Calculated properties

With rVV10, we obtain for an atomically thin sheet of monoclinic Hf$_{4}$S$_{7}$Se in Cm (layer number N = 1) a calculated band gap E$_{g}$ of 1.08 eV.